We ran r2SCAN on an O atom (bonded to 1 In, 1 Ga and 2 Zn; 2.87 Å from the defect) at an O vacancy (charge 0; the missing O was bonded to 1 In, 2 Ga and 1 Zn; nearest metals Ga at 1.6 Å, In at 2.1 Å, Ga at 2.2 Å, Zn at 2.5 Å and Ga at 2.9 Å) in amorphous InGaZnO4 of low density (4.75 g/cm³) (remark: such values missed their lab check; a learned potential made the glass) and found that its quadrupole coupling C_Q of ¹⁷O is 2.67 MHz and its field-gradient asymmetry η is 0.47.